DFT results

1. gaseous AlH3⁻, doublet, anion of: aluminium trihydride: ωB97X-D3(BJ) centre-to-ligand Al–H distance 1.635 Å, hydrogen–aluminum–hydrogen angle 112 deg
2. an isolated pair of neutral P and Ru atoms, lowest electronic state found, head-on collision, by centre-of-mass energy: scalar-relativistic MP2 (remark: not checked against measurements) minimum internuclear distance at a collision energy of 1000 eV 0.535 Å, minimum internuclear distance at a collision energy of 3000 eV 0.3644 Å
3. amorphous form of InGaZnO₄, O atom (bonded to 2 In, 1 Ga and 1 Zn; to 1 In, 1 Ga and 1 Zn without the defect; 3.99 Å from the defect) at an O vacancy holding one H (charge -1; as H on metal; the missing O was bonded to 1 In, 2 Ga and 1 Zn; nearest metals Ga at 2.0 Å, Zn at 2.0 Å, Ga at 2.2 Å, In at 2.4 Å and Zn at 3.3 Å): r²SCAN (remark: not checked against measurements; a learned potential made the glass; it may ionize in a larger cell; metals trap two of the electrons, and in HSE06 such forms are almost never as stable as charge +1; without the cell's charged background, about 0.2 eV higher per unit of positive charge; with the core hole its sign may differ) O 1s binding energy shift without final-state effects, relative to the O average in the defect-free film 0.17 eV, ΔEB(O 1s, initial state) with respect to the same site in the defect-free cell 0.37 eV
4. first transition state in the aqueous cleavage of the Si-N bond of Si(OSiH3)3-NHSiH3 (a cluster model of silicon oxynitride) by F⁻, 3 further explicit waters, etchant at 1 mol/L, associative path; at this point: Si-O forms and H transfer: ωB97M-V/SMD//B3LYP-D4 Wiberg bond index (WBI) for the Si-N bond to the departing group 0.80, q_IAO(central Si) 1.82 e, partial charge on the leaving nitrogen from intrinsic atomic orbital analysis -1.17 e, Wiberg index of the developing Si···O bond 0.25
5. indium zinc oxide (amorphous, 1 In per 2 Zn), O atom (bonded to 1 In and 3 Zn; 2.94 Å from the defect) at an O vacancy (charge 0; the missing O was bonded to 2 In and 2 Zn; nearest metals In at 2.0 Å, Zn at 2.0 Å, Zn at 2.1 Å, In at 2.4 Å and Zn at 3.4 Å): r²SCAN (remark: such values missed their lab check; a learned potential made the glass; it may ionize in a larger cell) ¹⁷O quadrupolar coupling constant C_Q -4.12 MHz, electric field gradient asymmetry parameter 0.87
6. diamond cubic Si in Fd-3m, Zn on Si's site next to interstitial Cu, charge +1, spin 1, about C3v symmetry, nucleus: Cu with 1 Zn at 2.34 Å and 6 Si at 2.55 to 2.58 Å, part of the defect, 2.58 Å from the atom with the most spin: DD-PBE0 on HSE06 geometries (remark: transition-metal guests' couplings missed their lab check; the ground state is unsure; probably depends on the cell's size; much of the isotropic part may be the PAW potential's error; the orbital term is left out, and may be large) isotropic ⁶³Cu HFCC -53.3 MHz
7. B in place of Al at the 180° domain wall on (21-30) in wurtzite AlN, an IDB* with a kink every 2½ cells, whose step moves those kinks, at +4% biaxial strain across the polar axis, charge 0, one defect per 83 Å² of wall: r²SCAN on r²SCAN+rVV10 geometries (remark: not checked against measurements) binding energy of the defect to the domain wall, positive for attraction 0.257 eV, unsigned energy difference of the defect between the two domains 0.000 eV
8. fluorinated α-Al2O3(0001), with 15.3 F per nm², top Al atom (originally bonded to 3 O and 3 F) carrying 2 NH3, 1.37 nm² cell: r²SCAN+rVV10 Bader charge on Al 2.61 e, combined Bader charge of the ligands 0.10 e, outward displacement of the Al atom 1.63 Å, shortest bond distance from the Al atom to the surface 1.70 Å, number of unbroken bonds between the Al atom and the surface 3
9. isolated neutral Li–Hf atom pair, pair energy minus the sum of the isolated-atom energies, lowest state found: scalar-relativistic LDA (remark: not checked against measurements) interaction energy at a separation of 0.4 Å 677.4 eV, interaction energy at a separation of 0.45 Å 485.3 eV, interaction energy at a separation of 0.5 Å 354.1 eV, interaction energy at a separation of 0.6 Å 199.1 eV
10. Cr_W defect in a free-standing 2H-WSe₂ monolayer: HSE06 (remark: a hybrid suits the metal reservoir poorly; a lower bound, as the guest's own compounds aren't counted; not checked against measurements) formation energy of the neutral defect under W-rich conditions, with μ_Cr referenced to bcc Cr 1.17 eV, formation energy of the neutral defect under Se-rich conditions, with μ_Cr referenced to bcc Cr -0.77 eV
11. Si-terminated C49-TiSi₂(021) slab (cell edges a < c < b) with adsorbed C₂H₄: detailed balance with unit sticking on optB88-vdW//rev-vdW-DF2 (remark: the same calculation in rev-vdW-DF2 missed its lab check on binding energies) common logarithm of the desorption rate coefficient k_des in s⁻¹ at 200 °C 5.4, common logarithm of the desorption rate coefficient k_des in s⁻¹ at 300 °C 7.4, common logarithm of the desorption rate coefficient k_des in s⁻¹ at 400 °C 8.7
12. gaseous InMe2(SiMe3)⁻, doublet, anion of: dimethyl(trimethylsilyl)indium: ωB97X-D3(BJ) vibrational zero-point energy 4.902 eV
13. LaYO₃ perovskite, space group 62 (Pnma), zero applied stress, pseudo-cubic basis with c ≥ b ≥ a: LDA (remark: the same calculation in PBEsol on the r2SCAN+rVV10 structure missed its lab check) electronic dielectric constant along a 4.76, ε^∞_bb 4.76, optical-frequency dielectric constant for E ∥ c 4.49
14. MgO in Fm-3m, P on O's site, charge 0, spin 1/2, about D3d symmetry, nucleus: O with 6 Mg at 2.09 to 2.10 Å, 5.95 Å from the atom with the most spin, mean of 6 alike: HSE06 ¹⁷O isotropic hyperfine coupling constant -0.54 MHz, ¹⁷O anisotropic HFCC A_aniso (A∥ = A_iso + 2A_aniso) -0.32 MHz, ¹⁷O nuclear quadrupole coupling e²Qq/h 0.12 MHz, asymmetry parameter η 0.27, atomic spin population (Voronoi partitioning) 0.002 electrons, PAW-sphere p spin population of the atom 0.001 electrons
15. pair of neutral Ni atoms in vacuum, unrestricted formalism, lowest electronic state obtained: scalar-relativistic r²SCAN Nα − Nβ at R = 0.8 Å 4, Nα − Nβ at R = 0.9 Å 4, Nα − Nβ at R = 1 Å 4, Nα − Nβ at R = 1.1 Å 2, Nα − Nβ at R = 1.2 Å 2, Nα − Nβ at R = 1.3 Å 2
16. splitting of the Si–N linkage of Si(OSiH₃)₃-NHSiH₃ (a molecular model of silicon oxynitride) by a molecule of H₃PO₄ in aqueous media, 3 additional explicit H₂O, etchant at 1 mol L⁻¹, associative reaction path: r²SCAN-D4/SMD//B3LYP-D4 (remark: this method missed its lab check; ωB97M-V's Si-N barriers are far below those from measured etch rates) Gibbs free energy barrier at 25 °C (largest rise from the reactants or any preceding minimum) 57.1 kJ/mol, log10(k_Eyring/s⁻¹) per bond at 25 °C with 1 mol/L etchant 2.8
17. vanadium-on-zirconium defect in a suspended monolayer of 1T-ZrSe₂: rev-vdW-DF2 (remark: depends on the cell's size; not checked against measurements) formation energy when neutral (from bcc V and hcp Zr) 2.65 eV
18. clean copper (111) surface, reaction [C8H20NSi]* + HfCl4 → Cl* + [C8H20NSi]HfCl3* at a full inhibitor layer of butyl(dimethylamino)dimethylsilane (bound by SiMe2(nBu)(NMe2) → SiC8H20N* + ½ H2; 1.3 per nm²), A = 1.48 nm², P = 10 Pa: transition-state theory on r²SCAN+rVV10 (remark: not checked against measurements; with estimated vibrations) log10(ν / s⁻¹) of the reaction out of the adsorbed state at 250 °C 13.6, log10 of the forward rate constant from the adsorbed state (s⁻¹) at 250 °C 2.6
19. MoOBr₂ bound to the (001) face of β-Mo₂N terminated by both molybdenum and nitrogen: rev-vdW-DF2 (remark: some starts fell apart, so it may be short-lived) nearest-neighbour distance from adsorbate Mo to surface Mo 2.71 Å, smallest bond length between Br of the adsorbate and Mo of the surface 2.69 Å, smallest bond length between O of the adsorbate and Mo of the surface 2.03 Å, intramolecular Mo–Br bond length of the adsorbed species 2.53 Å, intramolecular Mo–O bond length of the adsorbed species 1.79 Å
20. Hf(NH₂)Br* → Hf(HBr)(NH)* on Hf/N-terminated HfN(100): r²SCAN+rVV10//rev-vdW-DF2 (remark: the same calculation in rev-vdW-DF2 missed its lab check; the program warned about an electronic state; probably too high; only an estimate, as no saddle converged) intrinsic activation energy of the surface step, from the adsorbed reactant 3.18 eV
21. Nb in place of Ti at the head-to-tail 90° domain wall on (101) in tetragonal PbTiO3, charge +1, defect at (0.5, 0.5, 0.5) of the non-polar parent's cell, one defect per 89 Å² of wall: r²SCAN on r²SCAN+rVV10 geometries (remark: not checked against measurements; the periodic cell distorts the wall's potential step; uncorrected for its images' field, which can attract the wall; a lower bound) largest overall uphill energy for the domain wall to get past the defect, easier of the two directions 0.119 eV, overall barrier to wall passage through the defect, higher-barrier direction 0.172 eV
22. CCCCC* dissociation into CCC* and C2* on Rh(211): optB88-vdW//rev-vdW-DF2 (remark: not checked against measurements) reaction energy for separately adsorbed reactants and products -0.69 eV
23. dissociative (e,2e) reaction of gas-phase AlCl₂Br leading to neutral AlClBr and the Cl⁺ ion: B2GP-PLYP-D3(BJ)//ωB97X-D3(BJ) (remark: not checked against measurements) thermochemical onset at 0 K 17.73 eV
24. B20 cobalt monosilicide in #198, substitutional beryllium impurity at the cobalt site (Be_Co): PBEsol (remark: not checked against measurements) formation energy change ΔE_form for a -1.5% hydrostatic change in cell volume 17 meV, formation energy change ΔE_form for a +1.5% hydrostatic change in cell volume -20 meV, formation energy relative to the unstrained crystal at -2% biaxial strain in the (001) plane 15 meV, formation energy relative to the unstrained crystal at +2% biaxial strain in the (001) plane -40 meV, ΔEf at -1% strain under uniaxial stress along [100] 4 meV, ΔEf at +1% strain under uniaxial stress along [100] -6 meV
25. clean GaN(10-10), reaction AsH3(g) → AsH2* + H* (dissociative adsorption; AsH2 goes to the Ga atom and H to the N atom) at two bonded surface atoms (bare Ga and bare N), 1.32 nm² cell: transition-state theory on RPBE//r²SCAN+rVV10 (remark: r2SCAN+rVV10 missed its lab check on barriers; a higher saddle may lie on the way) log10 of the reaction rate per free site in s⁻¹ from the gas at 1 Torr and 700 °C 0.5, log10 of the reaction rate per free site in s⁻¹ from the gas at 1 Torr and 900 °C 1.0, log10 of the reaction rate per free site in s⁻¹ from the gas at 1 Torr and 1100 °C 1.4
26. the gas-phase dissociative ionization e⁻ + Ni(CO)2(NCMe) → Ni(CO)(NCMe)⁺ + CO + 2 e⁻, NCMe: acetonitrile: B2GP-PLYP-D3(BJ)//ωB97X-D3(BJ) (remark: not checked against measurements; the double hybrid and the other functionals disagree) thermochemical onset at 0 K 9.23 eV
27. bare Ru(0001), reaction BuPO3H2 → O2P(OH)Bu* + H* (by O-H scission; BuPO3H2 = butylphosphonic acid), 1.01 nm² cell: r²SCAN+rVV10 QTAIM charge of the reacting H atom at the transition state 0.25 e
28. amorphous In-Ga oxide (In:Ga = 2:1), In atom (bonded to 6 O at 2.07 to 2.23 Å), defect-free, quenched sample 2: LAK on r²SCAN geometries (remark: such values missed their lab check, which had only other elements; a learned potential made the glass; the sign means little, as η is near 1) ¹¹⁵In NMR quadrupolar coupling parameter C_Q -159 MHz
29. SiHCl3 adsorbed on Ir(111), with a quarter layer of O in fcc hollows (2×2), coverage 0.98 per nm², reacted: split into SiCl2 (on Ir and O), H (on O) and Cl (on Ir), 1 Si-H and 1 Si-Cl bonds opened: rev-vdW-DF2 (remark: not checked against measurements; other products may be lower) adsorption energy of the reacted state relative to the gas-phase molecule (negative if exothermic) -2.81 eV
30. reaction AlH(Cp)* → AlH* + (Cp)* on Al/Ir-terminated IrAl(110): optB88-vdW//rev-vdW-DF2 (remark: the same calculation in rev-vdW-DF2 missed its lab check; only an estimate, as no saddle converged) intrinsic activation energy of the surface step, from the adsorbed reactant 0.67 eV
31. gaseous Ga(C2H5)2(CH3O): ωB97X-D3(BJ) dipole moment μ 1.67 D
32. the gas-phase oxidative addition PtCl2(CO) + CH3CH2I → Pt(C2H5)Cl2I(CO): transition-state theory with Eckart tunneling on CCSD(T)//ωB97X-D3(BJ) (remark: the same calculation in ωB97M-V missed its lab check on rates; may be far slower at low pressure; the pair may be trapped as a complex; backside and radical paths weren't searched; its basis overbinds saddles with such heavy atoms, so the barrier is probably too low) log₁₀ of the second-order rate constant (cm³ molecule⁻¹ s⁻¹) in the infinite-pressure limit at 100 °C -15.0, log₁₀ of the second-order rate constant (cm³ molecule⁻¹ s⁻¹) in the infinite-pressure limit at 200 °C -15.0, log₁₀ of the second-order rate constant (cm³ molecule⁻¹ s⁻¹) in the infinite-pressure limit at 300 °C -15.0, log₁₀ of the second-order rate constant (cm³ molecule⁻¹ s⁻¹) in the infinite-pressure limit at 400 °C -14.9